ZnTiN2 in I41/amd by HSE06 -> cell volume per atom 9.8 Å3/atom